{"formula": "YZr", "sg": "Cmcm", "xc": "r²SCAN", "elastic constant (C11) [GPa]": 117, "elastic constant (C12) [GPa]": 30.7, "elastic constant (C13) [GPa]": 25.4, "elastic constant (C22) [GPa]": 102, "elastic constant (C23) [GPa]": 35.6, "elastic constant (C33) [GPa]": 129}
{"formula": "Zr₂TaC₂", "sg": "C2/c, No. 15", "xc": "r²SCAN", "elastic constant (C44) [GPa]": 122, "elastic constant (C55) [GPa]": 174, "elastic constant (C66) [GPa]": 104, "elastic constant (C15) [GPa]": -29.5, "elastic constant (C25) [GPa]": 6.6, "elastic constant (C35) [GPa]": -4.6}
{"formula": "Fe₂CrTi₃(PO₄)₆", "sg": "P1, No. 1", "xc": "r2SCAN+U", "elastic constant (C45) [GPa]": -4.3, "elastic constant (C46) [GPa]": -2.4, "elastic constant (C56) [GPa]": -2.8}
{"formula": "MoRh₂", "sg": "Cmcm, No. 63", "xc": "r²SCAN", "elastic constant (C44) [GPa]": 139, "elastic constant (C55) [GPa]": 134, "elastic constant (C66) [GPa]": 135}
{"formula": "GeSi2As3", "sg": "C2/m", "xc": "r2SCAN+rVV10", "elastic constant (C11) [GPa]": 38.0, "elastic constant (C12) [GPa]": 25.3, "elastic constant (C13) [GPa]": 19.4, "elastic constant (C22) [GPa]": 146, "elastic constant (C23) [GPa]": 13.4, "elastic constant (C33) [GPa]": 93.8}
{"formula": "Sn3Se4", "sg": "C2/m", "xc": "r2SCAN+rVV10", "elastic constant (C11) [GPa]": 61.7, "elastic constant (C12) [GPa]": 37.8, "elastic constant (C13) [GPa]": 36.9, "elastic constant (C22) [GPa]": 76.3, "elastic constant (C23) [GPa]": 32.6, "elastic constant (C33) [GPa]": 68.3}
{"formula": "Ta2WSe6", "sg": "C2/m", "xc": "r2SCAN+rVV10", "elastic constant (C11) [GPa]": 57.4, "elastic constant (C12) [GPa]": 16.4, "elastic constant (C13) [GPa]": 47.6, "elastic constant (C22) [GPa]": 137, "elastic constant (C23) [GPa]": 19.5, "elastic constant (C33) [GPa]": 82.9}
{"formula": "AgZn₂F₅", "sg": "Cmcm, No. 63", "xc": "r²SCAN", "elastic constant (C11) [GPa]": 158, "elastic constant (C12) [GPa]": 66.7, "elastic constant (C13) [GPa]": 81.0, "elastic constant (C22) [GPa]": 72.5, "elastic constant (C23) [GPa]": 49.3, "elastic constant (C33) [GPa]": 126}
{"formula": "HgCdTe₂", "sg": "Pbcn, No. 60", "xc": "r2SCAN+rVV10", "elastic constant (C11) [GPa]": 29.1, "elastic constant (C12) [GPa]": 15.4, "elastic constant (C13) [GPa]": 18.7, "elastic constant (C22) [GPa]": 28.6, "elastic constant (C23) [GPa]": 16.1, "elastic constant (C33) [GPa]": 32.0}
{"formula": "V₅O₁₂", "sg": "P1, No. 1", "xc": "r2SCAN+U", "elastic constant (C24) [GPa]": -19.8, "elastic constant (C25) [GPa]": 4.8, "elastic constant (C26) [GPa]": 21.5, "elastic constant (C34) [GPa]": 6.5, "elastic constant (C35) [GPa]": -13.9, "elastic constant (C36) [GPa]": -1.0}
{"formula": "MgZr₂Cu₂", "sg": "P4₂/mnm, No. 136", "xc": "r²SCAN", "elastic constant (C11) [GPa]": 147, "elastic constant (C12) [GPa]": 83.3, "elastic constant (C13) [GPa]": 82.4, "elastic constant (C33) [GPa]": 164, "elastic constant (C44) [GPa]": 37.3, "elastic constant (C66) [GPa]": 60.8}
{"formula": "ZnIn₂Te₂Se₂", "sg": "C2, No. 5", "xc": "r2SCAN+rVV10", "elastic constant (C44) [GPa]": 25.0, "elastic constant (C55) [GPa]": 10.3, "elastic constant (C66) [GPa]": 23.5, "elastic constant (C15) [GPa]": 0.0, "elastic constant (C25) [GPa]": -0.1, "elastic constant (C35) [GPa]": 0.9}
{"formula": "CH₃LaO₇S", "sg": "P4₃, No. 78", "xc": "r2SCAN+rVV10", "elastic constant (C11) [GPa]": 80.4, "elastic constant (C12) [GPa]": 22.8, "elastic constant (C13) [GPa]": 31.0, "elastic constant (C33) [GPa]": 96.5, "elastic constant (C44) [GPa]": 24.1, "elastic constant (C66) [GPa]": 7.6}
{"formula": "L21 Co₂TaAl", "xc": "r²SCAN", "elastic constant (C11) [GPa]": 334, "elastic constant (C12) [GPa]": 155, "elastic constant (C44) [GPa]": 147}
{"formula": "Ag₂CrS₂F", "sg": "P3̄m1, No. 164", "xc": "r²SCAN", "elastic constant (C11) [GPa]": 134, "elastic constant (C12) [GPa]": 63.0, "elastic constant (C13) [GPa]": 71.1, "elastic constant (C33) [GPa]": 93.9, "elastic constant (C44) [GPa]": 5.9, "elastic constant (C14) [GPa]": 4.4}
{"formula": "K₂CuP₂O₇", "sg": "Pnma, No. 62", "xc": "r²SCAN", "elastic constant (C11) [GPa]": 42.7, "elastic constant (C12) [GPa]": 18.5, "elastic constant (C13) [GPa]": 17.9, "elastic constant (C22) [GPa]": 168, "elastic constant (C23) [GPa]": 28.8, "elastic constant (C33) [GPa]": 44.2}
{"formula": "Y7Ni2Se2", "sg": "Imm2", "xc": "r²SCAN", "elastic constant (C11) [GPa]": 117, "elastic constant (C12) [GPa]": 45.9, "elastic constant (C13) [GPa]": 44.9, "elastic constant (C22) [GPa]": 116, "elastic constant (C23) [GPa]": 38.6, "elastic constant (C33) [GPa]": 91.5}
{"formula": "Ca₂InRuO₆", "sg": "C2/m, No. 12", "xc": "r²SCAN", "elastic constant (C11) [GPa]": 263, "elastic constant (C12) [GPa]": 91.2, "elastic constant (C13) [GPa]": 136, "elastic constant (C22) [GPa]": 259, "elastic constant (C23) [GPa]": 126, "elastic constant (C33) [GPa]": 272}
{"formula": "ZrNb2Ir", "sg": "F-43m", "xc": "r²SCAN", "elastic constant (C11) [GPa]": 332, "elastic constant (C12) [GPa]": 131, "elastic constant (C44) [GPa]": 61.1}
{"formula": "Ti4PN2", "sg": "Cmcm", "xc": "r²SCAN", "elastic constant (C11) [GPa]": 338, "elastic constant (C12) [GPa]": 159, "elastic constant (C13) [GPa]": 150, "elastic constant (C22) [GPa]": 293, "elastic constant (C23) [GPa]": 162, "elastic constant (C33) [GPa]": 362}
{"formula": "Ni₆Pt₅", "sg": "P1, No. 1", "xc": "r²SCAN", "elastic constant (C44) [GPa]": 102, "elastic constant (C55) [GPa]": 89.4, "elastic constant (C66) [GPa]": 84.3, "elastic constant (C14) [GPa]": -17.9, "elastic constant (C15) [GPa]": -21.7, "elastic constant (C16) [GPa]": -17.7}
{"formula": "Ni₅PdPt₄", "sg": "P4/mmm, No. 123", "xc": "r²SCAN", "elastic constant (C11) [GPa]": 347, "elastic constant (C12) [GPa]": 147, "elastic constant (C13) [GPa]": 183, "elastic constant (C33) [GPa]": 283, "elastic constant (C44) [GPa]": 132, "elastic constant (C66) [GPa]": 80.2}
{"formula": "NaSeH", "sg": "R3m, No. 160", "xc": "r²SCAN", "elastic constant (C11) [GPa]": 29.3, "elastic constant (C12) [GPa]": 21.1, "elastic constant (C13) [GPa]": 10.6, "elastic constant (C33) [GPa]": 36.9, "elastic constant (C44) [GPa]": 12.9, "elastic constant (C14) [GPa]": -2.4}
{"formula": "trivanadium pentoxide", "sg": "P1̄, No. 2", "xc": "r2SCAN+U", "elastic constant (C45) [GPa]": -1.7, "elastic constant (C46) [GPa]": -5.4, "elastic constant (C56) [GPa]": -11.6}